First-principles data

We ran G0W0@ωB97X-D3(BJ)//ωB97X-D3(BJ) on gaseous Te(tBu)2 (name: bis(tert-butyl)tellurium) (remark: not checked against measurements) and found that its electron binding energy of occupied level 2, numbered downward from the highest with degenerate levels taken together is 9.2 eV, its electron binding energy of occupied level 3, numbered downward from the highest with degenerate levels taken together is 9.8 eV, its electron binding energy of occupied level 4, numbered downward from the highest with degenerate levels taken together is 11.9 eV, its electron binding energy of occupied level 5, numbered downward from the highest with degenerate levels taken together is 12.2 eV, its electron binding energy of occupied level 6, numbered downward from the highest with degenerate levels taken together is 13.2 eV and its electron binding energy of occupied level 7, numbered downward from the highest with degenerate levels taken together is 13.6 eV.